Task: estimate the r2SCAN result for Al45Cr7(001) surface (space group C2/m, monoclinic) (terminated by a half-occupied layer of Al over Al and Al).
Answer: outward displacement of the outermost Al atoms relative to the slab centre 0.17 Å

Task: estimate the r2SCAN with HSE06 band edges result for the Al_S defect in Al4BaS7 (space group Pmn21, orthorhombic) (Wyckoff position 4b at (0.25, 0.17, 0.03), most favourable chemical potential limit for the defect) (remark: further charges may be stable).
Answer: E_form at the VBM (q = -3) 12.71 eV

Q: What does HSE06 give for the C_O defect in La6MoO12 (space group R-3, rhombohedral) (18f site at (0.04, 0.18, 0.89))?
A: The (4+/3+) level relative to the valence band maximum is 1.10 eV, the (4+/3+) level's depth below the conduction band minimum is 2.62 eV, the (3+/2+) level relative to the valence band maximum is 1.50 eV and the (3+/2+) level's depth below the conduction band minimum is 2.22 eV.

Task: estimate the HSE06 result for Al6CaH12O28S4 (space group R-3m, rhombohedral).
Answer: computed electronic band gap of a single layer 7.48 eV